Calculated properties

a-HfO₂ (6.7 F/nm²), Cl atom (bonded to B, and to Hf of the surface; Cl-B 1.97 Å, Cl-surface Hf 2.62 Å) of intact adsorbed BCl3, areal coverage of 0.84 per square nanometer | HSE06 ΔSCF on r²SCAN+rVV10 geometries (remark: its lab check passed, but had no case like this; one small patch, and a learned potential made the glass; the surface is metastable, as it has a lower form) | Cl 2p3/2 binding energy (referenced to the vacuum level of the adsorbate-free surface, calibrated to one measured line): 205.15 eV
α-cristobalite SiO2(101) with 4.9 F per nm², Cl atom (bonded to Ta; Cl-Ta 2.32 Å; one of 4 alike) of intact adsorbed TaCl5, coverage 0.61 per nm² | HSE06 ΔSCF on r²SCAN+rVV10 geometries (remark: its lab check passed, but had no case like this) | Cl 2p3/2 binding energy (referenced to the vacuum level of the adsorbate-free surface, calibrated to one measured line): 205.09 eV